First-principles data

With PET-OMAD-S+D3(BJ) (machine-learned potential), we obtain for rhombohedral Al7As2Sb5 (R3m, rhombohedral) a K_0 of 59 GPa.
Calculations on monoclinic GaTa2B (Cm, monoclinic) with r²SCAN+D3(BJ) yield a density of electronic states g(E) within roughly 0.4 eV on either side of the Fermi level of 0.295 states/eV per atom.
Calculations on tetragonal Al2RuCo3 (P4mm, tetragonal) with r2SCAN yield a net magnetization of 0.90 μB per atom.
Calculations on tetragonal NiMn2Co (P4/mmm, tetragonal) (at the lattice parameters of CoPt2Ni) with HISS yield a net magnetization of 2.73 μB per atom.
With r2SCAN, we obtain for hexagonal Mn2SrH6 (P6/mmm, hexagonal) a formation energy from the elements of -0.32 eV/atom.
Calculations on orthorhombic InLaSb2Te6 (Imm2, orthorhombic) with PBEsol yield a volumetric mass density of 6.511 g/cm³, a mean NN distance of 3.088 Å, a unit-cell parameter a of 4.407 Å, a length of lattice vector b of 6.198 Å, a cell parameter along the c axis of 23.58 Å and an average of the 6 shortest interatomic distances from the La site of 3.186 Å.
Calculations on rhombohedral ZnCuPtBa (R3m, rhombohedral) with TM (remark: doubtful) yield a mean carrier speed at the Fermi energy of 4.586 10⁵ m/s.
With SevenNet-0 (machine-learned potential), we obtain for monoclinic In3Sc2YTe6 (C2/m, monoclinic) a G_H of 13.09 GPa, a Young's modulus (Voigt–Reuss–Hill average) of 34.14 GPa, a Voigt-Reuss-Hill Poisson ratio ν_VRH of 0.304, an aggregate compressional wave velocity V_P of 2.917 km s⁻¹, a transverse sound velocity v_t of the polycrystalline aggregate of 1.548 km s⁻¹ and a Debye temperature from elastic constants of 161.2 K.
Calculations on rhombohedral BiBa2SbO6 (R-3, rhombohedral) (+1% (0001) biaxial strain) with PBEsol (remark: without LO-TO splitting) yield a maximum zone-center phonon frequency (no LO-TO splitting) of 643 1/cm.
With rev-vdW-DF2, we obtain for IrPdCuGa (F-43m) (+1% biaxial strain in the (001) plane) a lowest optical-branch frequency at the BZ center (negative for an imaginary mode) of 132.5 1/cm.
With GAM, we obtain for trigonal SiGe4C (P3m1, trigonal) a density of electronic states g(E) within roughly 0.2 eV on either side of the Fermi level of 0.083 states/eV per atom.
With HSE06, we obtain for monoclinic Zn3HgCdS3Te2 (Cm, monoclinic) a mean atomic volume of 25.4 A^3/atom.
With PBEsol, we obtain for orthorhombic Ni2Co2AgNb (Imm2, orthorhombic) a net magnetization of 0.21 μB per atom.
Calculations on Hf2RuSi2 (Immm) with PBEsol yield a lowest optical-branch frequency at the BZ center (negative for an imaginary mode) of 126.2 1/cm.
With LDA, we obtain for tetragonal SnCaN2 (I-42d, tetragonal) (remark: doubtful: the cell is unstable against strain in DFT) a stiffness matrix element C11 of 249.3 GPa, a stiffness matrix element C12 of 69.02 GPa, a stiffness matrix element C13 of 85.88 GPa, a stiffness matrix element C33 of 73.26 GPa and a stiffness matrix element C44 of 67.11 GPa.
Calculations on Ba2Cu2In (Immm) with r2SCAN (remark: doubtful: two programs disagree under PBEsol) yield a mean NN distance of 2.986 Å and a cell parameter along the c axis of 9.993 Å.